Calculated properties

Task: estimate the HISS result for Ba4CaTe5(11-20) surface [R-3m, no. 166] (thickness t = 7.2 Å).
Answer: valence band maximum below the vacuum level 4.3 eV

Q: What does HSEsol give for HfCoSi2(001) surface [Cmcm, no. 63] (thickness t = 7.8 Å)?
A: The DOS within ~0.2 eV of E_F is 0.318 states/eV per atom.

Task: estimate the HSE06 result for the Cl_O defect (site 2 of 5) in LuScHfO5 [Cmc2_1, no. 36] (1 of 20 replaced) (remark: doubtful: a label or description may not fit the structure that was computed).
Answer: doped-site bond distance d_avg, averaged over the 4 nearest neighbours 2.707 Å

Q: What does r2SCAN+rVV10 give for Cu2Ni2Zn4SiGe [P2/m, no. 10]?
A: The cell volume per atom is 13 Å3/atom.

Task: estimate the HSE06+D3 result for an ultrathin sheet of titanium(II) bromide [C2/m, no. 12] (2L).
Answer: calculated minimum direct band gap 0.720 eV

Task: estimate the LDA result for strontium orthogermanate [P2_1/c, no. 14].
Answer: calculated largest spacing between adjacent energy levels near the Fermi level 3.621 eV and calculated electronic gap between occupied and empty levels 3.621 eV

Q: What does PBEsol give for the V_Mg⁰ defect (site 3 of 3) in Ba2Mg4GaSn3 [P-4m2, no. 115] (periodic cell with 30 atoms)?
A: The DOS within ~0.4 eV of E_F is 0.425 states/eV per atom.

Task: estimate the rev-vdW-DF2 result for a thin film exposing the (110) face of Ca5Zn4Ge (slab thickness of about 10 Å, indexed in the ordered cell, Ca atoms nearest the surface replaced with Mg).
Answer: work function φ 3.9 eV

Q: What does MS-PBEl give for Sc5Fe(110) surface [C2/m, no. 12] (thickness t = 12.2 Å)?
A: The DOS within ~0.2 eV of E_F is 1.318 states/eV per atom.

Task: estimate the r2SCAN result for CaIn2Ir4Sn4(001) surface [I-42m, no. 121] (thickness t = 9.6 Å).
Answer: average nearest-neighbour interatomic distance 2.678 Å, film thickness t from the outermost nuclear positions 8.941 Å and shortest interatomic distance d_min 2.555 Å

Task: estimate the AM05 result for the V_Sc⁰ defect (site 1 of 4) in Sc4In2AlN7 [Cm, no. 8] (periodic cell with 42 atoms) (remark: doubtful: the moment doesn't fit the electron count, so bands are partly filled on this k-mesh).
Answer: net spin magnetisation per cell 0.771 Bohr magnetons and largest local spin magnetic moment μ_spin 0.299 Bohr magnetons

Q: What does PBEsol give for MnCo3B2 [Fmm2]?
A: The cell volume per atom is 9 Å3/atom.

Q: What does SG4 give for ZrNiSi2(100) surface [Cmcm, no. 63] (thickness t = 9.2 Å)?
A: The work function φ is 4.2 eV.

Task: estimate the mTASK result for SrPb2Se3 [Immm, no. 71].
Answer: hole effective mass m_h* harmonically averaged over directions 0.262 m_e

Q: What does HSE06 give for LiBaBi(100) surface [P4/nmm, no. 129] (thickness t = 7.5 Å)?
A: The calculated minimum direct band gap is 1.238 eV.

Task: estimate the r2SCAN+rVV10 result for the (101) surface of RhNi4 [I4/mmm] (10.0 Å film).
Answer: work function φ 4.5 eV

Task: estimate the HSE06 result for La2NiCuO6(11-20) surface [R-3, no. 148] (thickness t = 5.4 Å) (remark: doubtful: it includes the strain energy of another functional's geometry).
Answer: surface energy γ 0.6 J m-2

Q: What does r2SCAN give for delta-platinum dibismuthide(010) surface (thickness t = 10.2 Å)?
A: The average nearest-neighbour interatomic distance is 2.726 Å, the film thickness t from the outermost nuclear positions is 8.630 Å and the shortest interatomic distance d_min is 2.693 Å.

Task: estimate the HSE06 result for Se substituting for As (site 6 of 7) in Ga5Al3PAs7 [P1] (1 in 14).
Answer: calculated largest spacing between adjacent energy levels near the Fermi level 1.742 eV and calculated electronic gap between occupied and empty levels 0.000 eV

Q: What does r2SCAN give for In2Ga4PAs5 [Cm, no. 8]?
A: The lattice parameter along the a axis is 13.54 Å, the b-axis lattice constant is 4.080 Å and the unit-cell edge length c is 11.60 Å.

Q: What does MS0 give for IrPt2 [P-3m1, no. 164]?
A: The calculated E_g is 0.0 eV.

Experiment gives undoped Si (Si24, Cmcm) a band gap of 1.35 eV (quasi-direct).
Task: estimate the HSE06 result for the Na_Si defect (site 2 of 3) in open-framework elemental silicon (Si24) (1 of 36 replaced).
Answer: calculated largest spacing between adjacent energy levels near the Fermi level 0.426 eV, calculated electronic gap between occupied and empty levels 0.426 eV, net spin magnetisation per cell 1 Bohr magnetons and largest local spin magnetic moment μ_spin 0.244 Bohr magnetons

Task: estimate the HSE06 result for Ca2MnSbO6 [P2_1/m, no. 11] (remark: not the ground state).
Answer: calculated largest spacing between adjacent energy levels near the Fermi level 2.226 eV, calculated electronic gap between occupied and empty levels 2.226 eV and largest local spin magnetic moment μ_spin 3.526 Bohr magnetons

Q: What does vdW-DF-C09 give for LiC2HO2(010) surface [P-1, no. 2] (thickness t = 9.4 Å) (remark: doubtful: it includes the strain energy of another functional's geometry)?
A: The surface energy γ is 0.5 J m-2.

Task: estimate the LDA result for Hf2MnIn [P4/mmm, no. 123] (remark: doubtful: it includes the strain energy of another functional's geometry).
Answer: formation energy -0.2 eV per atom

Q: What does LDA give for a thin film exposing the (111) face of IrRh3 (~11 Å thick, outermost Ir replaced by Co)?
A: The DOS within ~0.2 eV of E_F is 1.528 states/eV per atom, the electron spin polarization in an energy window around E_F is -10.44 % and the largest local spin magnetic moment μ_spin is 1.678 Bohr magnetons.

Q: What does HSE06 give for LaRh2NiGa4(10-10) surface [R-3m, no. 166] (thickness t = 3.6 Å)?
A: The work function φ is 3.8 eV.

Task: estimate the optB88-vdW result for the (001) surface of BaWN3 [C2/m] (12.4 Å film).
Answer: valence band maximum below the vacuum level 3.5 eV

Q: What does PBEsol give for the Pt_Au defect (site 1 of 3) in Sr2Au4InSi3 [P-4m2, no. 115] (x_Pt = 12.5%)?
A: The DOS within ~0.4 eV of E_F is 0.393 states/eV per atom.

Task: estimate the r2SCAN result for the Fe_Pt defect in PtAuCu6 [P4/mmm, no. 123] (1 of 4 replaced).
Answer: net spin magnetisation per cell 2.8 Bohr magnetons and largest local spin magnetic moment μ_spin 3.037 Bohr magnetons

Q: What does r2SCAN give for Cu substituting for Co (next to 4 Co and 8 Pt) in FeCo3Pt4 [I4/mmm] (1 in 12) (remark: doubtful: it includes the strain energy of another functional's geometry)?
A: The substitutional energy is 0.1 eV.

Task: estimate the HISS result for Hf6NiTe2 [P31m].
Answer: DOS within ~0.4 eV of E_F 0.445 states/eV per atom